DFT results

At the r2SCAN+rVV10 level, Cd₂SnS₄ (space group I4̄, #82) shows an energy above hull of 40 meV/atom, a cohesive energy of 3.27 eV/atom, a density of 4.46 g/cm³ and a formation energy with spin-orbit coupling of -0.629 eV/atom.
At the r2SCAN meta-GGA level, Ba₂Pt₃AuSn₄ (space group P4̄m2, #115) shows a states at the Fermi level per eV per atom of its element (Ba 5d) of 0.54, a states at the Fermi level per eV per atom of its element (Pt 5d) of 0.27, a states at the Fermi level per eV per atom of its element (Au 5d) of 0.12, a states at the Fermi level per eV per atom of its element (Sn 5s) of 0.046 and a states at the Fermi level per eV per atom of its element (Sn 5p) of 0.55.